Computed values

* a-InGaZnO (In:Ga:Zn = 1:3:6), 11 O atoms (those within 4 Å of the defect) at an O vacancy holding one H (charge -1; as H on metal; the missing O was bonded to 1 Ga and 3 Zn; nearest metals Ga at 1.7 Å, Zn at 2.0 Å, Zn at 2.7 Å, Zn at 3.1 Å and Zn at 3.2 Å): DFT (r2SCAN) (remark: not checked against measurements; a learned potential made the glass; it may ionize in a larger cell; metals trap two of the electrons, and in HSE06 such forms are almost never as stable as charge +1; without the cell's charged background, about 0.2 eV higher per unit of positive charge) mean O 1s ΔBE (initial state, same atoms, defective minus defect-free) -0.02 eV
* indium zinc oxide (amorphous, 1 In per 2 Zn), 11 O atoms (those within 4 Å of the defect) at interstitial H (charge -1; as H on metal; nearest metals Zn at 1.5 Å, In at 2.2 Å, Zn at 2.5 Å, In at 2.6 Å and Zn at 2.8 Å): DFT (r2SCAN) (remark: not checked against measurements; a learned potential made the glass; usually not the lowest form at this charge; includes a lasting rearrangement of the glass; without the cell's charged background, about 0.2 eV higher per unit of positive charge) mean O 1s ΔBE (initial state, same atoms, defective minus defect-free) -0.07 eV
* a-InGaZnO (In:Ga:Zn = 1:1:2), 10 O atoms (those within 4 Å of the defect) at an O vacancy holding one H (charge +1; as H on metal; the missing O was bonded to 2 Ga and 1 Zn; nearest metals Ga at 1.7 Å, Ga at 1.9 Å, Zn at 2.0 Å, In at 3.2 Å and Zn at 3.4 Å): DFT (r2SCAN) (remark: not checked against measurements; a learned potential made the glass; without the cell's charged background, about 0.2 eV higher per unit of positive charge) mean O 1s ΔBE (initial state, same atoms, defective minus defect-free) 0.28 eV
* amorphous InGaZnO4 (cooled at 270 K/ps), 12 non-hydroxyl O atoms (those within 4 Å of the defect) at interstitial H (charge +1; as a hydroxyl; nearest metals Zn at 2.3 Å, Zn at 2.4 Å, Ga at 2.5 Å, Ga at 2.8 Å and In at 3.2 Å): DFT (r2SCAN) (remark: not checked against measurements; a learned potential made the glass; without the cell's charged background, about 0.2 eV higher per unit of positive charge) mean O 1s ΔBE (initial state, same atoms, defective minus defect-free) 0.26 eV
* a-InGaZnO (In:Ga:Zn = 2:1:1), 13 O atoms (those within 4 Å of the defect) at an O vacancy (charge 0; the missing O was bonded to 2 In and 2 Zn; nearest metals Zn at 1.6 Å, Zn at 1.9 Å, In at 2.1 Å, In at 2.5 Å and Ga at 3.4 Å): DFT (r2SCAN) (remark: not checked against measurements; a learned potential made the glass) mean O 1s ΔBE (initial state, same atoms, defective minus defect-free) 0.05 eV
* indium zinc oxide (amorphous, 1 In per 5 Zn), 12 non-hydroxyl O atoms (those within 4 Å of the defect) at interstitial H (charge +1; as a hydroxyl; nearest metals Zn at 2.4 Å, Zn at 2.4 Å, Zn at 2.4 Å, Zn at 2.5 Å and Zn at 2.5 Å): DFT (r2SCAN) (remark: not checked against measurements; a learned potential made the glass; without the cell's charged background, about 0.2 eV higher per unit of positive charge) mean O 1s ΔBE (initial state, same atoms, defective minus defect-free) 0.04 eV
* Al2O3 on Ge(001), model's 5 O atoms bonded to two Ge and one Al in the amorphous Al2O3 in a stack: PBEsol on HSE06 geometries (remark: atoms' shifts narrowly missed their lab check; one small model of the interface) mean initial-state O 1s core-level shift (CLS), referenced to the average BE inside the a-Al2O3 1.64 eV, minimum initial-state O 1s core-level shift relative to the mean line inside the amorphous Al2O3 1.29 eV, maximum O 1s binding-energy shift in the initial-state approximation, referenced to the mean in the amorphous Al2O3 interior 1.94 eV
* a-InGaZnO (In:Ga:Zn = 3:1:1), 98 O atoms, defect-free, quenched sample 2: DFT (r2SCAN) (remark: not checked against measurements; a learned potential made the glass) site-averaged O 1s binding energy shift ΔE_B without final-state effects for the 9 atoms with a first coordination shell of 3 In and 1 Zn, relative to the overall O average -0.11 eV, average initial-state O 1s binding energy shift of the 14 atoms coordinated by 4 In, relative to the average over all O atoms -0.01 eV, site-averaged O 1s binding energy shift ΔE_B without final-state effects for the 3 atoms with a first coordination shell of 1 In and 2 Ga, relative to the overall O average 0.01 eV, mean initial-state O 1s BE shift from the all-site mean for the 3 sites with 1 In, 1 Ga and 1 Zn nearest neighbours -0.10 eV, mean initial-state O 1s BE shift from the all-site mean for the 5 sites with 1 In, 1 Ga and 2 Zn nearest neighbours 0.17 eV